Simulation summary

the mean of r2SCAN and BEEF-vdW run on O/Re(1 ML)/Ir/Re(0001) system subjected to +6% strain finished: O adsorption energy at 1/4 ML coverage = -3.88 eV, differential Ead of O (θ from 1/4 to 1/2 ML) = -3.63 eV, E_ads(O) from 1/2 to 1 ML = -3.31 eV, work function change at 1/4 ML = 0.02 eV, surface-normal vibrational wavenumber of O at 1/4 ML = 470 cm^-1, swap energy of the two topmost layers of the oxygen-covered surface = 0.42 eV per atom
HSE06 (our DFT code, free layers: 2, layers: 4) run on oxygen on Ir(111) at +6.5% strain finished: O adsorption energy at 1/4 ML coverage = -2.57 eV, work function change at 1/4 ML = 0.27 eV
the mean of r2SCAN and BEEF-vdW run on O/Cu(111) at +2.7% strain finished: O adsorption energy at 1/4 ML coverage = -1.67 eV, differential Ead of O (θ from 1/4 to 1/2 ML) = -0.46 eV, E_ads(O) from 1/2 to 1 ML = 0.95 eV, work function change at 1/4 ML = 1.01 eV, surface-normal vibrational wavenumber of O at 1/4 ML = 431 cm^-1, swap energy of the two topmost layers of the oxygen-covered surface = 0.00 eV per atom
r2SCAN (VASP, free layers: 2, k points: 12, layers: 4) run on oxygen on Co(0001) at +2% strain finished: O adsorption energy at 1/4 ML coverage = -2.84 eV, differential Ead of O (θ from 1/4 to 1/2 ML) = -2.01 eV, E_ads(O) from 1/2 to 1 ML = -1.17 eV
the mean of r2SCAN and BEEF-vdW run on monolayer Ru/Pt(111) surface with adsorbed oxygen finished: O adsorption energy at 1/4 ML coverage = -3.12 eV, differential Ead of O (θ from 1/4 to 1/2 ML) = -2.63 eV, E_ads(O) from 1/2 to 1 ML = -2.31 eV, work function change at 1/4 ML = -0.03 eV, surface-normal vibrational wavenumber of O at 1/4 ML = 397 cm^-1, swap energy of the two topmost layers of the oxygen-covered surface = 0.41 eV per atom
HSE06 (our DFT code, free layers: 2, layers: 4) run on chemisorbed oxygen on two monolayers of Pt on Zn(0001) at +4% strain finished: O adsorption energy at 1/4 ML coverage = -0.57 eV, work function change at 1/4 ML = -0.01 eV
PET-MAD (a learned potential) run on oxygen on a monolayer of Al on Ta(110) finished: O adsorption energy at 1/4 ML coverage = -5.54 eV, differential Ead of O (θ from 1/4 to 1/2 ML) = -5.49 eV, E_ads(O) from 1/2 to 1 ML = -6.00 eV, surface-normal vibrational wavenumber of O at 1/4 ML = 320 cm^-1
HSE06 (our DFT code) run on O/Fe(110) at +8% strain finished: O adsorption energy at 1/4 ML coverage = -3.90 eV, work function change at 1/4 ML = 0.76 eV
the mean of r2SCAN and BEEF-vdW run on O_ads on Os(0001) covered with one monolayer of Rh (strain = -1.3%) finished: O adsorption energy at 1/4 ML coverage = -1.86 eV, surface-normal vibrational wavenumber of O at 1/4 ML = 503 cm^-1, swap energy of the two topmost layers of the oxygen-covered surface = 0.071 eV per atom
the mean of r2SCAN and BEEF-vdW run on oxygen on Cr(110) finished: O adsorption energy at 1/4 ML coverage = -4.53 eV, differential Ead of O (θ from 1/4 to 1/2 ML) = -3.77 eV, E_ads(O) from 1/2 to 1 ML = -2.82 eV, work function change at 1/4 ML = 0.06 eV, surface-normal vibrational wavenumber of O at 1/4 ML = 527 cm^-1, swap energy of the two topmost layers of the oxygen-covered surface = 0.00 eV per atom
r2SCAN (VASP, four layers) run on O_ads on Nb(110) covered with one monolayer of Al (strain = -3%) finished: O adsorption energy at 1/4 ML coverage = -4.28 eV, surface-normal vibrational wavenumber of O at 1/4 ML = 392 cm^-1
the mean of r2SCAN and BEEF-vdW run on oxygen on Pt(111) at -0.5% strain finished: O adsorption energy at 1/4 ML coverage = -1.01 eV, differential Ead of O (θ from 1/4 to 1/2 ML) = -0.45 eV, E_ads(O) from 1/2 to 1 ML = 0.7 eV, work function change at 1/4 ML = 0.11 eV, surface-normal vibrational wavenumber of O at 1/4 ML = 464 cm^-1, swap energy of the two topmost layers of the oxygen-covered surface = 0.00 eV per atom
BEEF-vdW (Quantum ESPRESSO, free layers: 2, k points: 12, layers: 4) run on Pd/Os/Ru(0001) surface (one Pd layer) with adsorbed oxygen finished: O adsorption energy at 1/4 ML coverage = -0.65 eV, surface-normal vibrational wavenumber of O at 1/4 ML = 449 cm^-1
r2SCAN (VASP, free layers: 2, k points: 12, layers: 4) run on O/Ta(1 ML)/Ir/Ta(110) system subjected to -2% strain finished: O adsorption energy at 1/4 ML coverage = -5.47 eV, differential Ead of O (θ from 1/4 to 1/2 ML) = -4.97 eV, E_ads(O) from 1/2 to 1 ML = -4.13 eV
the mean of r2SCAN and BEEF-vdW run on O_ads on Os(0001) covered with one monolayer of Zn (strain = +5%) finished: O adsorption energy at 1/4 ML coverage = -2.27 eV, surface-normal vibrational wavenumber of O at 1/4 ML = 360 cm^-1, swap energy of the two topmost layers of the oxygen-covered surface = 1.1 eV per atom
r2SCAN (VASP, free layers: 2, k points: 12, layers: 4) run on O_ads on Ir(111) covered with one monolayer of Ru (strain = +4%) finished: O adsorption energy at 1/4 ML coverage = -3.35 eV, differential Ead of O (θ from 1/4 to 1/2 ML) = -2.63 eV
the mean of r2SCAN and BEEF-vdW run on oxygen on a monolayer of Ir on Pd(111) at -4% strain finished: O adsorption energy at 1/4 ML coverage = -1.96 eV, work function change at 1/4 ML = 0.26 eV, swap energy of the two topmost layers of the oxygen-covered surface = 0.21 eV per atom
the mean of r2SCAN and BEEF-vdW run on oxygen on a monolayer of Ru on Rh on Ru(0001) at -1% strain finished: O adsorption energy at 1/4 ML coverage = -2.85 eV, differential Ead of O (θ from 1/4 to 1/2 ML) = -2.43 eV, E_ads(O) from 1/2 to 1 ML = -1.68 eV, work function change at 1/4 ML = 0.25 eV, surface-normal vibrational wavenumber of O at 1/4 ML = 484 cm^-1, swap energy of the two topmost layers of the oxygen-covered surface = 0.086 eV per atom
the mean of r2SCAN and BEEF-vdW run on oxygen on a monolayer of Ir on Os on Ru(0001) finished: O adsorption energy at 1/4 ML coverage = -1.40 eV, differential Ead of O (θ from 1/4 to 1/2 ML) = -1.09 eV, E_ads(O) from 1/2 to 1 ML = 0.01 eV, swap energy of the two topmost layers of the oxygen-covered surface = -0.13 eV per atom
r2SCAN (VASP, free layers: 2, k points: 12, layers: 6) run on O_ads on Os(0001) covered with one monolayer of Ag (strain = +1.6%) finished: O adsorption energy at 1/4 ML coverage = -0.48 eV
BEEF-vdW (VASP, free layers: 2, k points: 12, layers: 4) run on O_ads on Pd(111) covered with one monolayer of Ni (strain = -1.5%) finished: O adsorption energy at 1/4 ML coverage = -2.63 eV, surface-normal vibrational wavenumber of O at 1/4 ML = 365 cm^-1
HSE06 (our DFT code, free layers: 2, k points: 12, layers: 4) run on oxygen on Sc(0001) at +0.7% strain finished: O adsorption energy at 1/4 ML coverage = -6.86 eV, work function change at 1/4 ML = -0.21 eV
the mean of r2SCAN and BEEF-vdW run on O_ads on Ir(111) covered with one monolayer of Rh (strain = +0.7%) finished: O adsorption energy at 1/4 ML coverage = -1.99 eV, swap energy of the two topmost layers of the oxygen-covered surface = 0.18 eV per atom
RPA (GPAW, k points: 12) run on O_ads on Cu(111) covered with one monolayer of Ni (strain = -1%) finished: O adsorption energy at 1/4 ML coverage = -2.35 eV